Computed values

| Crystal | Space group | System | Method | Remark | Energy relative to the P-3m1 ordering with 50% unlike pairs [meV atom⁻¹] |
|---|---|---|---|---|---|
| InSnCu2 | P-3m1, No. 164 | P-3m1 ordered phase, 75% dissimilar pairs | HSE06 | doubtful: it includes the strain energy of another functional's geometry | -1.142 |
| InScN2 | P-6m2 | - | HSE06 | - | 23.85 |